formula	space group	theory	result
cubic sodium selenoantimonate	-	r2SCAN, without spin-orbit coupling, over all directions	electron effective mass 0.62 m_0
Ba₃Sr₄O₇	Immm	HSE06	calculated direct band gap 3.86 eV; calculated band gap in the presence of spin-orbit coupling 3.78 eV